DFT results

Crystal & Symmetry & System & Functional & Remark & Result \\
\hline
aqueous reaction HfF$_{3}$-OSi(OH)$_{3}$ + HF (Hf–O cleavage, Hf silicate cluster model) & - & explicit solvation by 3 further H2O, 1 mol dm⁻³ etchant, mechanism in which the metal first coordinates the new ligand & B3LYP-D4/C-PCM & this method missed its lab check; the metal has fewer neighbors than in many solids, so may react far more easily than its film; the metal may hold too few waters; ωB97M-V's barriers on metals are below measured ones; forms with a further bridge, which can be much lower, were left out & Gibbs free energy at 25 °C of the upper point relative to the lower point (points taken from the ωB97M-V barrier) 36.9 kJ mol⁻¹ \\
nickel monoaluminide & Pm$\bar{3}$m, cubic & atomic N_ads on the (110) face, N at the terrace centre of unreconstructed vicinal (5 4 $\bar{1}$) (terraces 10.5 Å, step line [1$\bar{1}$1]), one N every 9.9 Å of step, coordination 2 Al + 2 Ni, all of the terrace & GGA-PBEsol & - & perpendicular distance d$_{⊥}$ above the bulk-terminated terrace 0.30 angstrom; minimum N-Al distance 1.80 angstrom \\
monoclinic zirconium(IV) oxide & P2$_{1}$/c, monoclinic & Cl-for-O substitution adjacent to a vacant O site (ClO–VO), charge 0, spin 1/2, on the O site with 3 Zr at a mean 2.09 Å and the O site with 3 Zr at a mean 2.09 Å, about C1 symmetry, nucleus: Cl with 4 Zr at 2.42 to 3.11 Å and 2 O at 2.69 to 2.71 Å, part of the defect, 2.42 Å from the atom with the most spin & r2SCAN on HSE06 geometries & the isotropic part lacks core polarization; in a test radical the isotropic part was over 25% off the all-electron value & isotropic hyperfine parameter A$_{iso}$ of chlorine-35 1.49 MHz; A$_{aniso}$(³⁵Cl) (A∥ = A$_{iso}$ + 2A_aniso) 1.48 MHz \\
gaseous In(NH2)(NHtBu)2⁻ & - & doublet, anion of: amidobis(tert-butylamido)indium & ωB97X-D3(BJ) & - & lowest Hirshfeld spin population on one tert-butylamido ligand 0.10; highest Hirshfeld spin population on one tert-butylamido ligand 0.13 \\